At the HSE06 on r2SCAN geometries level, an O atom (neighbours Ga at 1.87 Å (which has 4 O), Ga at 1.98 Å (3 O), Ga at 2.04 Å (5 O), In at 2.40 Å (6 O); 2.9 Å from the defect) at an O vacancy (charge +1; the missing O was bonded to 3 Ga; nearest metals Ga at 1.8 Å, Ga at 2.3 Å, Ga at 2.7 Å, Ga at 2.9 Å and Ga at 3.0 Å) in a-InGaO (In:Ga = 1:2) (remark: not checked against measurements; a learned potential made the glass; it may ionize in a larger cell; this form is never the stable one in HSE06) shows an isotropic ¹⁷O hyperfine constant a_iso of -106 MHz, a ¹⁷O hyperfine principal value (smallest in magnitude) of -98.0 MHz, an intermediate-magnitude principal value of the ¹⁷O hyperfine tensor of -98.0 MHz and a ¹⁷O hyperfine tensor eigenvalue of greatest magnitude of -122 MHz.

At the r2SCAN+rVV10 level, MoO2Cl2 adsorbed on Ru(0001)-(2×2)-O (0.25 ML, hcp sites) (surface cell area 1.01 nm²) shows a shortest adsorbate–surface Mo–O distance (Mo of the adsorbate, O of the surface) of 2.01 angstrom, a shortest adsorbate–surface Mo–Ru distance (Mo of the adsorbate, Ru of the surface) of 2.77 angstrom, a shortest adsorbate–surface Cl–Ru distance (Cl of the adsorbate, Ru of the surface) of 2.43 angstrom, a relative lengthening of the molecule's most elongated Mo-O bond upon adsorption of 14 % and a total Bader charge of the adsorbed molecule of -0.50 e.

At the B2GP-PLYP-D3(BJ)//ωB97X-D3(BJ) level, the ionizing collision of an electron with a free BF2Cl molecule producing BF2 + Cl⁺ + 2e (remark: not checked against measurements) shows a thermodynamic energy threshold E_thr at 0 K of 18.02 eV.

According to HSE06-D3(BJ)//r2SCAN+rVV10 with a ωB97M-V cluster correction, the reaction N-H* + Ir(acac)3 → N-Ir(acac)2* + Hacac (first ligand exchange) on β-Si3N4(0001) terminated with 6.0 NH2 and 6.0 NH groups per nm² (1.50 nm² supercell) (remark: not checked against measurements; a structure isn't fully relaxed) has an adsorption energy prior to reaction, negative for binding of -1.03 eV, a reaction energy ΔE, separated reactants → separated products of 0.97 eV and an energy of reaction from isolated reactants to adsorbed products, before any product desorbs of 0.03 eV.